DFT results

At the r²SCAN+rVV10 level, scandium tantalum sulfide (ScTa2S6) in C2/m shows a single-layer thickness (outermost atoms, center to center) of 2.99 Å, a layer strain upon isolation from the bulk of 0.0 %, a d_interlayer (bulk) of 5.87 Å and a closest interlayer contact distance of 3.48 Å. At the r²SCAN+rVV10 level, titanium iridium selenide (Ti2IrSe6) in C2/m shows a single-layer thickness (outermost atoms, center to center) of 3.25 Å, a d_interlayer (bulk) of 6.32 Å and a closest interlayer contact distance of 3.69 Å. At the r²SCAN+U+rVV10 level, Mn5O9F in P1 shows a single-layer thickness (outermost atoms, center to center) of 2.17 Å, a layer strain upon isolation from the bulk of -0.3 %, a d_interlayer (bulk) of 4.38 Å and a closest interlayer contact distance of 2.83 Å. According to r²SCAN+rVV10, gold selenide (Au2Se) in P4/nmm has a single-layer thickness (outermost atoms, center to center) of 3.03 Å, a layer strain upon isolation from the bulk of -0.5 %, a d_interlayer (bulk) of 4.42 Å and a closest interlayer contact distance of 3.54 Å. At the r²SCAN+rVV10 level, Ca(H2PO2)2 in C2/c shows a single-layer thickness (outermost atoms, center to center) of 6.48 Å, a d_interlayer (bulk) of 7.31 Å and a closest interlayer contact distance of 2.29 Å. At the r²SCAN+rVV10 level, nickel zirconium tin selenide (NiZrSnSe3) in Cmcm shows a single-layer thickness (outermost atoms, center to center) of 5.57 Å, a d_interlayer (bulk) of 6.99 Å and a closest interlayer contact distance of 3.70 Å. According to r²SCAN+rVV10, MnS2 in P21/m has a single-layer thickness (outermost atoms, center to center) of 2.70 Å, a layer strain upon isolation from the bulk of 0.0 %, a d_interlayer (bulk) of 5.77 Å and a closest interlayer contact distance of 3.63 Å. According to r²SCAN+rVV10, barium palladium germanide (Ba6Pd2Ge) in Fmmm has a single-layer thickness (outermost atoms, center to center) of 3.69 Å, a d_interlayer (bulk) of 7.76 Å and a closest interlayer contact distance of 4.93 Å. At the r²SCAN+rVV10 level, InSeCl in P21/c shows a single-layer thickness (outermost atoms, center to center) of 3.09 Å, a d_interlayer (bulk) of 6.14 Å and a closest interlayer contact distance of 3.71 Å. At the r²SCAN+rVV10 level, Ir(SH)S in R3m shows a single-layer thickness (outermost atoms, center to center) of 3.62 Å, a layer strain upon isolation from the bulk of 0.0 %, a d_interlayer (bulk) of 5.79 Å and a closest interlayer contact distance of 2.13 Å. At the r²SCAN+rVV10 level, CaPS4 in P-1 shows a single-layer thickness (outermost atoms, center to center) of 4.39 Å, a d_interlayer (bulk) of 5.88 Å and a closest interlayer contact distance of 3.35 Å. According to r²SCAN+rVV10, zirconium titanium telluride (Zr2TiTe6) in C2/m has a single-layer thickness (outermost atoms, center to center) of 3.60 Å, a layer strain upon isolation from the bulk of 0.0 %, a d_interlayer (bulk) of 6.70 Å and a closest interlayer contact distance of 3.86 Å.